DFT results

LSO (space group P21/c, #14) by r2SCAN shifted to the HSE06 gap => refractive index extrapolated to infinite wavelength 1.84, high-frequency relative permittivity 3.40, n at 589 nm 1.86, birefringence in the long-wavelength limit 0.021, refractive-index anisotropy at 589 nm 0.022, Abbe value 61 [experimental value: Lu2SiO5 (C2/c): refractive index 1.82 (mean index)]
CuClF (space group Pmmn, #59) by r2SCAN+rVV10 shifted to the HSE06 gap => refractive index extrapolated to infinite wavelength 1.83, high-frequency relative permittivity 3.35, n at 589 nm 1.91, birefringence in the long-wavelength limit 0.459, refractive-index anisotropy at 589 nm 0.566, Abbe value 12
AmVSi2O7 (space group C2, #5) by r2SCAN+U shifted to the HSE06 gap => refractive index extrapolated to infinite wavelength 1.85, high-frequency relative permittivity 3.41, n at 589 nm 1.89, birefringence in the long-wavelength limit 0.094, refractive-index anisotropy at 589 nm 0.117, Abbe value 17
Tl5CoCl8 (space group I-4m2, #119) by r2SCAN+U+rVV10 shifted to the HSE06 gap => refractive index extrapolated to infinite wavelength 2.07, high-frequency relative permittivity 4.29, n at 589 nm 1.93, birefringence in the long-wavelength limit 0.043, refractive-index anisotropy at 589 nm 0.221, absorption threshold for vertical transitions at α = 1 μm⁻¹ 1.23 eV
C7H15ClN2O (space group P21, #4) by r2SCAN+rVV10 shifted to the HSE06 gap => refractive index extrapolated to infinite wavelength 1.58, high-frequency relative permittivity 2.50, n at 589 nm 1.59, birefringence in the long-wavelength limit 0.060, refractive-index anisotropy at 589 nm 0.064, Abbe value 60
TbWN3 (space group P21/m, #11) by r2SCAN shifted to the HSE06 gap => refractive index extrapolated to infinite wavelength 2.53, high-frequency relative permittivity 6.40, n at 589 nm 2.69, birefringence in the long-wavelength limit 0.141, refractive-index anisotropy at 589 nm 0.176, Abbe value 11
Zn(C2NF3)2(AsF6)2 (space group P21/c) by r2SCAN+rVV10 shifted to the HSE06 gap => refractive index extrapolated to infinite wavelength 1.44, high-frequency relative permittivity 2.07, n at 589 nm 1.45, birefringence in the long-wavelength limit 0.090, refractive-index anisotropy at 589 nm 0.095, Abbe value 83
Sr3VN3 (space group Cmcm, #63) by r2SCAN shifted to the HSE06 gap => refractive index extrapolated to infinite wavelength 2.51, high-frequency relative permittivity 6.31, n at 589 nm 3.16, birefringence in the long-wavelength limit 0.428, refractive-index anisotropy at 589 nm 1.580, absorption threshold for vertical transitions at α = 1 μm⁻¹ 2.23 eV